compound & system & method & remark & initial-state La 3d core-level binding-energy shift relative to the perfect crystal (single atom 4.7 Å from the defect center, lower value of the 2 inequivalent sites at that distance) [eV] & La 3d BE(defective) − BE(pristine), initial state only, single atom, higher-valued of 2 kinds of site at 4.7 Å from the defect centre [eV] \\
\hline
A-type lanthanum sesquioxide & (Ge_La–H_i) defect complex, in the q = +2 charge state & r²SCAN & such values missed their lab check, which had only other elements & 0.21 & 0.36 \\